Calculated properties

[DFT (PBEsol)] cesium bromodiiodide (#62): atomic volume = 42.5 Å3/atom